Compound; Symmetry; Method; Result
Y3LuZn2In2; P-4m2, #115; GGA-PBEsol; "density 7.110 g/cm³; nearest-neighbor distance averaged over all atoms 3.108 Å; unit-cell edge length a 5.092 Å; c 7.225 Å; mean bond length at the Y site for 8-fold coordination 3.129 Å; mean bond length at the Lu site for 8-fold coordination 3.099 Å"
ordered PdTe1.75Se0.25; P3m1, #156; r2SCAN meta-GGA; "density 7.911 g/cm³; nearest-neighbor distance averaged over all atoms 2.669 Å; unit-cell edge length a 8.073 Å; c 5.199 Å; mean bond length at the Te site for 3-fold coordination 2.712 Å; mean bond length at the Se site for 3-fold coordination 2.595 Å"
Ti3Ni2Zn3; P-62m; r2SCAN meta-GGA; "density 6.657 g/cm³; nearest-neighbor distance averaged over all atoms 2.532 Å; unit-cell edge length a 6.588 Å; c 3.034 Å; mean bond length between the Zn site and its 12 nearest neighbours 2.784 Å"
Sc5YN6; P2/m, #10; r2SCAN meta-GGA; "density 4.611 g/cm³; nearest-neighbor distance averaged over all atoms 2.251 Å; unit-cell edge length a 5.601 Å; cell length b 3.231 Å; c 7.914 Å; conventional unit-cell parameter β 90.02 °"
CaHfN2; P4/nmm, #129; r2SCAN meta-GGA; "density 6.519 g/cm³; nearest-neighbor distance averaged over all atoms 2.110 Å; unit-cell edge length a 3.932 Å; c 8.127 Å; mean bond length between the Ca site and its 5 nearest neighbours 2.691 Å"
Pd4CuSi3; P4/mmm, #123; r2SCAN meta-GGA; "density 8.687 g/cm³; nearest-neighbor distance averaged over all atoms 2.550 Å; unit-cell edge length a 3.040 Å; c 11.86 Å; first-shell ⟨d⟩ at the Si site 2.736 Å"
Ca2MgTeO6; C2/m, #12; HSE06 hybrid DFT; "density 4.656 g/cm³; nearest-neighbor distance averaged over all atoms 2.006 Å; unit-cell edge length a 9.479 Å; cell length b 5.489 Å; c 5.495 Å; conventional unit-cell parameter β 125.1 °"
Sc2ZnAg; Fm-3m, #225; r2SCAN meta-GGA; "density 5.666 g/cm³; nearest-neighbor distance averaged over all atoms 2.926 Å; unit-cell edge length a 6.757 Å; mean bond length between the Ag site and its 8 nearest neighbours 2.926 Å"
Lu2BiPO8; C2; r2SCAN meta-GGA; "density 8.430 g/cm³; nearest-neighbor distance averaged over all atoms 1.855 Å; unit-cell edge length a 7.109 Å; cell length b 11.05 Å; c 4.882 Å; conventional unit-cell parameter β 132.5 °"
Hf3Zr3AuSn; R3, #146; r2SCAN meta-GGA; "density 11.03 g/cm³; nearest-neighbor distance averaged over all atoms 2.806 Å; unit-cell edge length a 7.824 Å; c 9.583 Å; mean bond length at the Zr site for 14-fold coordination 3.217 Å; mean bond length at the Hf site for 14-fold coordination 3.213 Å"
TiMo2Ru; I4/mmm, #139; r2SCAN meta-GGA; "density 9.377 g/cm³; nearest-neighbor distance averaged over all atoms 2.675 Å; unit-cell edge length a 4.400 Å; c 12.47 Å; mean bond length between the Mo site and its 14 nearest neighbours 2.870 Å"
Ca8AgPd3; P422; r2SCAN meta-GGA; "density 3.637 g/cm³; nearest-neighbor distance averaged over all atoms 3.070 Å"
In2SnCl2Br2; C2/m, #12; rVV10; "density 4.216 g/cm³; nearest-neighbor distance averaged over all atoms 2.973 Å; unit-cell edge length a 16.33 Å; cell length b 4.277 Å; c 7.192 Å; conventional unit-cell parameter β 114.8 °"
SnPbAuCl7; P1, #1; r2SCAN meta-GGA; "density 4.499 g/cm³; nearest-neighbor distance averaged over all atoms 2.512 Å; unit-cell edge length a 4.324 Å; cell length b 6.485 Å; c 11.06 Å; first-shell ⟨d⟩ at the Cl site 2.853 Å"
MgNiAgIn; F-43m, #216; r2SCAN meta-GGA; "density 7.691 g/cm³; nearest-neighbor distance averaged over all atoms 2.778 Å; unit-cell edge length a 6.415 Å; mean bond length between the Ni site and its 8 nearest neighbours 2.778 Å"
SrCaMgS3; C2/c, #15; HSE06 hybrid DFT; "density 3.018 g/cm³; nearest-neighbor distance averaged over all atoms 2.724 Å; unit-cell edge length a 6.982 Å; cell length b 11.98 Å; c 6.972 Å; conventional unit-cell parameter β 110.5 °"